## La₂YLuO₆ [P3m1], P3m1 order with 30% unlike pairs
PBE results
energy relative to the P3m1 order with 20% unlike pairs: -4.719 meV/atom

## InGaSc₂N₄ [P3m1], P3m1 order with 10% unlike pairs
MACE-MPA-0 (machine-learned potential) results
energy relative to the P3m1 order with 20% unlike pairs: -22.32 meV/atom

## Zn₄S₂SeTe [P3m1], P3m1 order with 40% unlike pairs
r2SCAN results
remark: doubtful: it includes the strain energy of another functional's geometry
energy relative to the P3m1 order with 20% unlike pairs: 0.975 meV/atom

## Si₂SbAsTe₅ [P3m1], P3m1 order with 10% unlike pairs
r2SCAN results
remark: doubtful: it includes the strain energy of another functional's geometry
energy relative to the P3m1 order with 20% unlike pairs: 12.03 meV/atom

## InGaAl₂Sb₄ [P3m1], P3m1 order with 40% unlike pairs
PBEsol+D3(BJ) results
remark: doubtful: it includes the strain energy of another functional's geometry
energy relative to the P3m1 order with 20% unlike pairs: -1.639 meV/atom

## PbGe₂SnTe₅ [P3m1], P3m1 order with 30% unlike pairs
PBE results
remark: doubtful: it includes the strain energy of another functional's geometry
energy relative to the P3m1 order with 20% unlike pairs: 2.171 meV/atom

## MgCdZn2O4 [P3m1], P3m1 order with 30% unlike pairs
PBEsol results
energy relative to the P3m1 order with 20% unlike pairs: -1.642 meV/atom

## Cd₂Hg₃ZnTe₆ [P3m1], P3m1 order with 30% unlike pairs
HSE06 results
remark: doubtful: it includes the strain energy of another functional's geometry
energy relative to the P3m1 order with 20% unlike pairs: 0.527 meV/atom

## SnSSe [P3m1], P3m1 order with 10% unlike pairs
PBE+D3(BJ) results
energy relative to the P3m1 order with 20% unlike pairs: -0.001 meV/atom

## Cd₂HgZnS₄ [P3m1], P3m1 order with 40% unlike pairs
PBEsol results
energy relative to the P3m1 order with 20% unlike pairs: 1.509 meV/atom

## In₂GaAlN₄ [P3m1], P3m1 order with 30% unlike pairs
PET-OMAD-S (machine-learned potential) results
energy relative to the P3m1 order with 20% unlike pairs: -1.612 meV/atom

## Mg2CdZnTe4 [P3m1], P3m1 order with 30% unlike pairs
PBEsol results
energy relative to the P3m1 order with 20% unlike pairs: 1.137 meV/atom

## ordered Sn₀.₁₂₅Ge₀.₆₂₅Si₀.₂₅ [P3m1], P3m1 order with 10% unlike pairs
GFN1-xTB (tight binding) results
energy relative to the P3m1 order with 20% unlike pairs: 10.26 meV/atom

## ordered ZrSe₀.₅Te₁.₅ [P-3m1], P-3m1 order with 5% unlike pairs
PET-OMat-S (machine-learned potential) results
remark: doubtful: it includes the strain energy of another functional's geometry
energy relative to the P3m1 order with 20% unlike pairs: 0.937 meV/atom

## InGa₂BP₄ [P3m1], P3m1 order with 40% unlike pairs
GFN1-xTB (tight binding) results
energy relative to the P3m1 order with 20% unlike pairs: -38.59 meV/atom

## MgCdZn₂S₄ [P3m1], P3m1 order with 10% unlike pairs
r2SCAN results
energy relative to the P3m1 order with 20% unlike pairs: 1.220 meV/atom

## In₄PAs₂Sb [P3m1], P3m1 order with 40% unlike pairs
GFN1-xTB (tight binding) results
energy relative to the P3m1 order with 20% unlike pairs: 2.041 meV/atom

## TaW2Mo2C5 [P3m1], P3m1 order with 7% unlike pairs
LDA results
remark: doubtful: it includes the strain energy of another functional's geometry
energy relative to the P3m1 order with 20% unlike pairs: -0.272 meV/atom

## Ge₂SbGaTe₅ [P3m1], P3m1 order with 10% unlike pairs
LDA results
remark: doubtful: it includes the strain energy of another functional's geometry
energy relative to the P3m1 order with 20% unlike pairs: 10.01 meV/atom

## Cd₂HgZnTe₄ [P3m1], P3m1 order with 30% unlike pairs
LAK results
remark: doubtful: it includes the strain energy of another functional's geometry
energy relative to the P3m1 order with 20% unlike pairs: 0.424 meV/atom

## CdHgZn₂S₄ [P3m1], P3m1 order with 10% unlike pairs
PBEsol results
energy relative to the P3m1 order with 20% unlike pairs: -0.057 meV/atom

## HfTa2NbN4 [P3m1], P3m1 order with 10% unlike pairs
r2SCAN results
remark: doubtful: it includes the strain energy of another functional's geometry
energy relative to the P3m1 order with 20% unlike pairs: 4.998 meV/atom

## Hf₂SSeTe₂ [P3m1], P3m1 order with 10% unlike pairs
PET-OMat-S (machine-learned potential) results
remark: doubtful: it includes the strain energy of another functional's geometry
energy relative to the P3m1 order with 20% unlike pairs: 4.515 meV/atom

## Hg4S2SeTe [P3m1], P3m1 order with 10% unlike pairs
PW91 results
remark: doubtful: it includes the strain energy of another functional's geometry
energy relative to the P3m1 order with 20% unlike pairs: 0.121 meV/atom